formula; symmetry; system; theory; remark; result
NbWSe₅; P2₁/m; +0.8% biaxial strain in the (100) plane; r2SCAN+rVV10; -; "largest W–ligand distance in the first coordination shell 2.815 Å; out-of-plane strain ε⊥ for the (100) orientation -0.778 %"
AlB₄N₅; I4̄m2; -1% biaxial strain in the (100) plane; PBEsol; -; electron band mass 0.50 m₀
Zr₄PtIn₂Ga; P4mm; -; HSE06; -; density of states within about 0.4 eV of the Fermi energy 0.568 states/eV per atom
Sb₂As₂Te₃; Pm; at 3 GPa; LDA; -; density of states within about 0.4 eV of the Fermi energy 0.191 states/eV per atom
Al6NAs5; R3; -; GFN1-xTB (tight binding); without LO-TO splitting; top zone-centre optical mode 449 cm⁻¹
SbAlPAs; Cm; -; r2SCAN; -; formation energy per atom -0.13 eV atom⁻¹
WTa₂Se₆; P6̄m2; -; HSE06; -; calculated bandgap energy 0.00 eV
V₃Ta₂Al; P4/mmm; -; MS2; -; density of states within about 0.2 eV of the Fermi energy 0.998 states/eV per atom
AuCoCl₃; Cmc2₁; -; HSE06+D3(BJ); -; calculated bandgap energy 2.77 eV
In₂O; R3̄m; -; HSE06+D3(BJ); -; calculated bandgap energy 0.00 eV
La₂Cr₂CSi₂; I4/mmm; at 6 GPa; r2SCAN; -; volume strain εV -9.407 %
PdPt4; C2/m; at 8 GPa; r2SCAN; -; density of states within about 0.2 eV of the Fermi energy 1.724 states/eV per atom
CrP₂; P6̄m2; -; PBEsol; -; bulk elastic modulus 149 GPa
Cd₃Mg₃S₂Se₄; P3m1; -; r2SCAN+rVV10; -; harmonic mean of the directional hole effective masses 0.512 m₀
Fe4Ni2ZnGa; P-4m2; -; MS-B86bl; doubtful: it includes the strain energy of another functional's geometry; formation energy per atom -0.15 eV atom⁻¹
MgPt2Al; P4/mmm; -; SevenNet-l3i5 (machine-learned potential); -; "elastic tensor component C44 57.21 GPa; Poisson's ratio νH in the Hill approximation 0.356; aggregate compressional wave velocity VP 4.197 km/s; transverse elastic wave velocity in the polycrystal 1.982 km/s; elastic-constant Debye temperature TD 267.6 K"